crystal	symmetry	theory	elastic shear modulus [GPa]	Young's modulus (Y) [GPa]	measured
tetragonal PdTa$_{4}$	#129	r2SCAN	72	193	-
tetragonal TaNiO$_{4}$	#109	r2SCAN	95	246	-
trigonal Co$_{5}$BiCa$_{24}$O$_{36}$	#147	r2SCAN+U	64	163	-
cubic GaRhSc$_{2}$	#225	r2SCAN	43	114	-
YPt2Al	P63/mmc	r2SCAN	50	134	-
monoclinic Dy$_{5}$SiS$_{5}$	#8	r2SCAN	49	119	-
wurtzite InP	-	r2SCAN	34	87	InP (F-43m): Young's modulus = 89 GPa; InP (zincblende, F-43m): shear modulus = 36.5 GPa (isotropic polycrystal average)
monoclinic NiMgSi$_{2}$	#11	r2SCAN	49	128	-
monoclinic VTaC	#11	r2SCAN	128	328	-
orthorhombic GaCoMn$_{2}$	#44	r2SCAN	77	190	-
cubic PbLi$_{3}$	#225	r2SCAN	18	45	-
TlGaF6	R-3	r2SCAN+rVV10	27	66	-
Au2TiAl	Fm-3m	r2SCAN+rVV10	30	85	-
orthorhombic OsCsO$_{3}$N	#62	r2SCAN	5	13	-
rhombohedral Nb$_{2}$CS$_{2}$	#166	r2SCAN+D4	45	110	-
Ti7Co16PbGe8	Fm-3m	r2SCAN	84	219	-
monoclinic Bi$_{7}$Al$_{8}$WB$_{16}$O$_{48}$	#5	r2SCAN	21	52	-
trigonal Ga$_{2}$Ti$_{6}$C	#164	r2SCAN	74	187	-
monoclinic MgSi	#11	r2SCAN	37	93	-
cubic Cu$_{6}$CaO$_{8}$	#225	r2SCAN	45	123	-
orthorhombic NiFe$_{5}$	#65	r2SCAN	78	205	-
monoclinic Bi$_{3}$LaSe$_{6}$	#11	r2SCAN+rVV10	22	56	-
triclinic FeMgLi$_{2}$Si$_{5}$O$_{13}$	#2	r2SCAN	48	120	-
HfMo2O8	P-31c	r2SCAN+U	19	44	-